Computed values

vdW-DF3-opt2 gives Sc substituting for Zr in Tl2PbZrSe4 (space group C2/c) (1 in 4) a calculated widest gap near the Fermi level of 0.622 eV and a calculated gap between filled and empty levels of 0.000 eV.